Computed values

The removal of one surface atom as SiF2(g) on silicon (100)-(2×1) with a single chlorine on each dimer atom, after 1.7 Cl per nm² are replaced by fluorine (1.18 nm² supercell) was studied in HSE06//r2SCAN+rVV10 (remark: not checked against measurements; an upper bound), where its lowest removal energy found among the sites, with any ligands supplied by the surface equals 4.87 eV.